rock-salt strontium oxide
functional: GW (G0W0@LDA)
theoretical direct gap Eg,dir: 5.472 eV
lab value: smallest direct gap 5.79 eV (NaCl type, single crystal, 2 K, direct gap at X point)